First-principles data

| compound | theory | remark | result |
|---|---|---|---|
| a-Al0.89Hf0.06Zr0.05O1.55 | r2SCAN+rVV10 | a learned potential made the glass | density (d) 3.824 g/cc; modulus of elasticity 167 GPa; mean coordination of the cations 4.81; average nearest-neighbor bond length 1.860 Å; formation energy E_f -3.29 eV/atom |
| amorphous Ge42S40Se18 | r2SCAN+rVV10 | a learned potential made the glass | density (d) 3.714 g/cc; modulus of elasticity 25.6 GPa; mean coordination number 2.79; average nearest-neighbor bond length 2.334 Å; formation energy E_f -0.204 eV/atom |